Crystal; Symmetry; Case; Method; Remark; Result; measured
Pt2Pd4B; Fddd; -; r2SCAN+SOC; -; density of electronic states g(E) within roughly 0.4 eV on either side of the Fermi level 0.873 states/eV per atom; -
AcOH; R-3m; neutral interstitial Ac (Ac_i), cell size N_atoms = 24; r²SCAN; doubtful; "total spin moment per cell 0.000 μ_B; largest single-site spin moment (m_max) 0.000 μ_B"; -
CaIr2Zn4; I4/mmm; (101) surface, 8.2 Å film; PET-OMAD-S (machine-learned potential); -; surface energy γ 1.51 J/m^2; -
CuCoCr4S8; F-43m; neutral S vacancy (next to 1 Co and 3 Cr), 28-atom cell, from the pure elements; rMS-RPBEl; doubtful: it includes the strain energy of another functional's geometry; formation energy 2.29 eV; -
Sc2Sb2STe5; -; nanosheet; HSE; -; calculated Eg 1.37 eV; -
Pd14CuBi; Amm2; neutral Cu-on-Pd antisite defect (CuPd) (site 1 of 7), cell size N_atoms = 32; AM05; -; density of electronic states g(E) within roughly 0.4 eV on either side of the Fermi level 1.311 states/eV per atom; -
Ti8Al; I4/mmm; Ta substituting for Ti (next to 2 Al and 10 Ti), 1 in 24; WC; -; density of electronic states g(E) within roughly 0.4 eV on either side of the Fermi level 1.353 states/eV per atom; -
SrPtSb(11-20) slab; P-6m2; 11.3 Å slab; MS-B86bl; doubtful: it includes the strain energy of another functional's geometry; surface energy γ 0.87 J/m^2; -
CoGa2S4; I-4; In substituting for Co, 20% In; PBEsol+DMFT; -; "largest persistent d-electron local moment in the paramagnet 2.766 μ_B; largest instantaneous d-shell magnetic moment 2.820 μ_B"; -
Sr3Pd2Ge4(001) slab; C2/m; 17.5 Å slab; HISS; -; calculated Eg 0.00 eV; -
indium antimonide (InSb); P3m1; Mo on the In site (MoIn), 1 out of 18; r²SCAN; doubtful; substitutional energy 2.68 eV; -
Zr3Nb3C2N4; P4mm; -; r²SCAN; -; "lattice constant a 3.196 Å; c 13.63 Å"; -
LaFe3B4O12; R32; neutral O-site vacancy (VO) (site 2 of 3), cell size N_atoms = 40; GGA-PBEsol; not the ground state; "total spin moment per cell 28 μ_B; largest single-site spin moment (m_max) 3.811 μ_B"; -
tantalum digermanide (TaGe2); P6222; (11-20) face, 9.1 Å slab; GGA-PBEsol; -; calculated Eg 0.00 eV; bulk TaGe2 (C40, P6222): band gap = 0 eV (a metal, no gap)
KNa2P; Pmmn; (100) surface, 19.6 Å film; DFT-LDA; -; valence band maximum below the vacuum level 3.39 eV; -
CdGaSbTe(11-20) slab; R3m; 4.4 Å slab; HSE; -; calculated smallest direct gap 2.447 eV; -
RbLuO2; P63/mmc; neutral Cu in an interstitial position (Cu_i), 32-atom simulation cell, with respect to the elemental phases; GGA-PBEsol; -; formation energy 5.16 eV; -
BiNiF6; R-3; Pb on the Bi site (PbBi), 1 out of 4; DFT-LDA; -; "density of electronic states g(E) within roughly 0.4 eV on either side of the Fermi level 0.425 states/eV per atom; spin polarization around the Fermi energy -11.87 %; largest single-site spin moment (m_max) 1.088 μ_B"; -
Pb7SnS6Se2; P-1; neutral Pb-site vacancy (VPb) (next to 3 S and 3 Se), 32-atom simulation cell, with respect to the elemental phases; r²SCAN; -; formation energy 1.37 eV; -
CaRhBi(010) slab; Pnma; 9.3 Å slab; r²SCAN; -; density of electronic states g(E) within roughly 0.2 eV on either side of the Fermi level 0.673 states/eV per atom; -
Pd3PtGe2(001) slab; C2/c; 7.6 Å slab; mBEEF; -; calculated Eg 0.00 eV; -
K2RbTlCd2Si2S8; P222; -; WC; -; electron effective mass 0.49 m₀; -
W3Ni2N; P4132; P on the N site (PN), 1 out of 4; r²SCAN; -; substitutional energy 3.46 eV; -
TiVGe; P4/nmm; Sn on the Ge site (Sn_Ge), 1 out of 8; r²SCAN; -; density of electronic states g(E) within roughly 0.4 eV on either side of the Fermi level 0.594 states/eV per atom; -
CaMg11Pd; C2/m; -; HSE; -; density of electronic states g(E) within roughly 0.4 eV on either side of the Fermi level 0.417 states/eV per atom; -
Pb2Cd2S3Te; Cm; -; r²SCAN; -; shortest interatomic distance d_min 2.658 Å; -
Sr2CdAs2(100) slab; Cmc21; 8.8 Å slab; HSE; -; "mean nearest-neighbor separation 2.810 Å; z_max − z_min of the slab's atomic positions 7.144 Å; shortest interatomic distance d_min 2.622 Å"; -
Pt7AlGe2; I4/mmm; (100) surface, 6.0 Å film; HSE; -; electron work function 5.00 eV; -
fluorite-type CoSi2; Fm-3m; Cd substituting for Si, 25% Cd; HSE; -; density of electronic states g(E) within roughly 0.4 eV on either side of the Fermi level 0.418 states/eV per atom; -
SrRuPF(100) slab; P4/nmm; 4.0 Å slab; r²SCAN; -; "mean nearest-neighbor separation 2.318 Å; z_max − z_min of the slab's atomic positions 2.324 Å; shortest interatomic distance d_min 2.247 Å"; -
HfPt2Pb; P4/mmm; -; r²SCAN; -; calculated Eg 0.00 eV; -
CdZn6O7; Imm2; neutral O-site vacancy (VO) (site 4 of 4), 28-atom simulation cell, with respect to the elemental phases; vdW-DF2; doubtful: it includes the strain energy of another functional's geometry; formation energy 2.61 eV; -